Calculated properties

HfSn3O8 [Pmmm], Pd substituting for Sn (site 2 of 3), 1 in 6 by PBEsol -> energy of substitution 4.32 eV
tetragonal IrPdGe [P4/nmm, No. 129], substitutional Pb impurity at the Ge site (Pb$_\text{Ge}$), 1/8 substitution by TPSS (remark: doubtful: it includes the strain energy of another functional's geometry) -> energy of substitution 1.58 eV
monoclinic HfZr$_{2}$TiSi$_{4}$ [Pm, No. 6], substitutional Nb impurity at the Ti site (Nb$_\text{Ti}$), 1/4 substitution by PBEsol -> energy of substitution 0.24 eV
hexagonal NaCdP [P6$_{3}$mc, No. 186], substitutional In impurity at the Cd site (In$_\text{Cd}$), 1/8 substitution by r2SCAN (remark: doubtful: it includes the strain energy of another functional's geometry) -> energy of substitution 0.30 eV
rhombohedral ScAlIn$_{2}$O$_{6}$ [R3, No. 146], substitutional Sn impurity at the Al site (Sn$_\text{Al}$), 1/4 substitution by SevenNet-0 (machine-learned potential) -> energy of substitution 3.65 eV
rhombohedral GaAlNP [R3m, No. 160], substitutional Ge impurity at the Al site (Ge$_\text{Al}$), 1/7 substitution by RPBE (remark: doubtful: it includes the strain energy of another functional's geometry) -> energy of substitution 1.25 eV
WMoS2Te2 [P-6m2], Re substituting for Mo, under -1.6% of biaxial strain in the (0001) plane (on the ordered crystal's own axes), 1 in 4 by rVV10 -> energy of substitution 1.67 eV
triclinic In$_{2}$GaAlAs$_{2}$P$_{2}$ [P1, No. 1], substitutional Zn impurity at the In site (Zn$_\text{In}$) (site 1 of 4), 1/8 substitution by PET-MAD-S 1.6+D3(BJ) (machine-learned potential) -> energy of substitution 0.22 eV